Calculated properties

[r2SCAN ΔSCF on r2SCAN+rVV10 geometries] bare β-Ga2O3(010), surface Ga atom (bonded to 3 O, and to N of the adsorbate; 0.2 Å below the adsorbate-free surface's top heavy atom; one of 3 alike) beside intact adsorbed HfCp(NMe2)3, coverage 0.73 per nm² (remark: its lab check passed, but had no case like this; the surface is metastable, as it has a lower form; partly dissociated, with a bond stretched by over 18%; a bond of the surface opens): Ga 2p3/2 chemical shift referenced to the substrate's own Ga 2p3/2 line = -0.12 eV, Ga 2p3/2 core-level shift excluding final-state screening, relative to the same line of the substrate = 0.13 eV, final-state relaxation term in BE(Ga 2p3/2) − BE(substrate Ga 2p3/2) = -0.25 eV
[PBEsol ΔSCF on r2SCAN+rVV10 geometries] amorphous InGaZnO4 with 6.9 OH per nm², Ga atom (in CH3Ga; bonded to C, and to 3 O of the surface) of the adsorbed product of the step O-H* + O-GaMe2* → (O)2GaMe* + CH4 (earlier: GaMe3 binds at O-H and loses Me as CH4), coverage 0.86 per nm² (remark: not checked against measurements; one small patch, and a learned potential made the glass; the surface is metastable, as it has a lower form; the product may have lower forms): chemical shift of the Ga 2p3/2 binding energy referenced to Ga bonded to 3 C in trimethylgallium (TMG) vapor = -1.00 eV
[r2SCAN ΔSCF on r2SCAN+rVV10 geometries] clean AlN(10-10) slab, Ga atom (in C4H10Ga; bonded to 2 C, and to 2 N and Al of the surface) of reacted GaEt3 (split into C4H10Ga (on Al and N) and C2H5 (on Al)), adsorption density 1.08 nm⁻² (remark: not checked against measurements; other products may be lower): ΔE_B(Ga 2p3/2) referenced to Ga bonded to 3 C in gas-phase Ga(C2H5)3 = -0.67 eV, initial-state part of the Ga 2p3/2 shift (relative to Ga bonded to 3 C in gaseous GaEt3) = 0.65 eV, final-state (screening) part of the Ga 2p3/2 shift (relative to Ga bonded to 3 C in gaseous GaEt3) = -1.32 eV
[r2SCAN ΔSCF on r2SCAN+rVV10 geometries] clean GaN(10-10) slab, surface Ga atom (bonded to 3 N, and to N of the adsorbate; level with the adsorbate-free surface's top heavy atom; Ga-N 1.86 to 2.00 Å, Ga-adsorbate N 2.15 Å) beside the adsorbed product of the step NH3 → NH2* + H* (NH3 dissociates at a bond to H), adsorption density 1.01 nm⁻² (remark: its lab check passed, but had no case like this; the product may have lower forms): Ga 2p3/2 chemical shift referenced to the substrate's own Ga 2p3/2 line = 0.32 eV, Ga 2p3/2 core-level shift excluding final-state screening, relative to the same line of the substrate = 0.14 eV, final-state relaxation term in BE(Ga 2p3/2) − BE(substrate Ga 2p3/2) = 0.18 eV
[PBEsol ΔSCF on r2SCAN+rVV10 geometries] clean In0.5Ga0.5As(110) slab, surface Ga atom (bonded to 3 As, and to As of the adsorbate; 0.6 Å below the adsorbate-free surface's top heavy atom) beside intact adsorbed AsH3, adsorption density 0.69 nm⁻² (remark: its lab check passed, but had no case like this; the alloy is an ordered stand-in): Ga 2p3/2 chemical shift referenced to the substrate's own Ga 2p3/2 line = 0.12 eV